Compound & Symmetry & Method & Volume after relaxation with a machine-learning potential only [A^3/atom] & Energy of formation from structural optimisation using only a machine-learning force field [eV per atom] & MLIP hull distance at the MLIP-optimized geometry [meV atom⁻¹] \\
\hline
Fe₁₂ZnC₄ & Im3̄, #204 & a learned potential, which relaxed it where DFT didn't & 10.52 & 0.142 & 145 \\